{"compound": "initially bare 4H-SiC(11-20), after adsorbing 7.5 Cl per nm²", "system": "removal of one surface atom as SiCl(g), 1.07 nm² cell", "method": "RPBE//r²SCAN+rVV10", "remark": "not checked against measurements; an upper bound", "removal energy at the easiest site found, with any ligands taken from the surface [eV]": 2.47}